Task: estimate the r²SCAN result for Y2CH2 (P-3m1).
Answer: mean Bader charge (Y) 1.87 e, mean Bader charge (C) -2.25 e and mean Bader charge (H) -0.74 e